cubic LaLiNiSi in F-43m by TASK -> average electron effective mass 0.62 mₑ
orthorhombic Ga2Ni2Y in Fddd by r2SCAN -> cell volume per atom 16.6 A^3/atom
trigonal Mo4Nb2Ti3 in P-3m1 by SevenNet-l3i5 (machine-learned potential) -> ΔHf -0.18 eV per atom
trigonal AsIn3Sb2 in P-3m1, P-3m1 order with 33% unlike pairs by HSE06 -> electronic density of states near the Fermi level (within about 0.4 eV) 0.434 states/eV per atom